Calculated properties

According to DFT-r2SCAN, W substituting for Al at the coincidence interface of RuAl(110) with Ti-terminated TiN(111) (most stable site, one solute atom per 1.64 nm², matched at 13:21 surface cells, rotated by 11.3°, TiN strained by 1.7% and -1.2%) (remark: an idealized interface, with no sites tried inside the TiN) has a closest W-Ru separation at the solute atom of 2.56 Å, a closest W-Al separation at the solute atom of 2.93 Å, an atoms-in-molecules (AIM) charge of the W solute atom of 0.84 e and a V_Vor(W solute) of 13.8 Å³.